Simulation summary

Within r2SCAN+U, GeMgMnO4 (Pnma, no. 62) is found to have a conduction-band effective mass of 0.39 mₑ. BiCo3MgO8 (R-3m, no. 166) was studied in r2SCAN+U, where its bulk modulus B0 equals 131 GPa. Within r²SCAN, GeNdPd2 (Pnma, no. 62) is found to have a hyperbolic window width of 0.00 eV and an interband ε2 averaged over 800–2500 nm of 32. Au6La2Zn (P-3m1, no. 164) was studied in r²SCAN, where its interband contribution to ε2 at 0.5 eV equals 70, its interband contribution to ε2 at 0.75 eV equals 48, its interband contribution to ε2 at 1 eV equals 35, its interband contribution to ε2 at 1.25 eV equals 26, its interband contribution to ε2 at 1.5 eV equals 23 and its interband contribution to ε2 at 2 eV equals 16. Within r²SCAN, Mg3Ni8Y (R3m, no. 160) is found to have a N(EF) of 1.01 per eV per atom. Within r2SCAN+rVV10, Er6I10Ir (P-1, no. 2) is found to have a volume of 36 Å³ per atom. C10H18O4 (P21/c) was studied in r2SCAN+rVV10 shifted to the HSE06 gap, where its direct optical absorption onset E_onset at 1 μm⁻¹ equals 7.33 eV, its theoretical onset energy in excess of the band gap Eg equals 0.37 eV, its direct optical absorption onset E_onset at 10 μm⁻¹ equals 8.20 eV, its direct optical absorption coefficient α at λ = 589 nm equals 0.00 per μm and its theoretical maximum power conversion efficiency of a 0.5 μm thick solar cell from direct absorption equals 0.0 %. Within r²SCAN, PRuY (P-62m, no. 189) is found to have a stiffness matrix element C11 of 251 GPa, a stiffness matrix element C12 of 99.4 GPa, a stiffness matrix element C13 of 102 GPa, a stiffness matrix element C33 of 280 GPa and a stiffness matrix element C44 of 96.6 GPa. Within r2SCAN+U+rVV10, Cl6CsErMn (P312, no. 149) is found to have a per-atom electron population of the occupied Cs(5p) states of 6.0, a centre of gravity of the occupied Cs 5p states with respect to the top of the valence band of -6.53 eV, a per-atom electron population of the occupied Er(5d) states of 1.7, a per-atom electron population of the occupied Mn(3d) states of 5.2, a centre of gravity of the occupied Mn 3d states with respect to the top of the valence band of -2.53 eV and a per-atom electron population of the occupied Cl(3p) states of 5.6. As4Ni2Pt2Ti3 (Pm, no. 6) was studied in r²SCAN, where its mean atoms-in-molecules (AIM) basin volume for Ti equals 10.1 Å³, its mean atoms-in-molecules (AIM) basin volume for Ni equals 12.3 Å³, its mean atoms-in-molecules (AIM) basin volume for Pt equals 20.2 Å³ and its mean atoms-in-molecules (AIM) basin volume for As equals 19.1 Å³. When Al2Se3 (defect wurtzite, P63mc) is measured, the band gap is 3.1 eV (300 K). Al2Se3 (Pnma, no. 62) was studied in HSE06, where its theoretical Eg^dir equals 3.20 eV and its bandgap calculated with spin–orbit coupling (SOC) equals 3.10 eV. Within HSE06, C14H16CdN2O6S (C2/c, no. 15) is found to have a theoretical E_gap of 3.5 eV.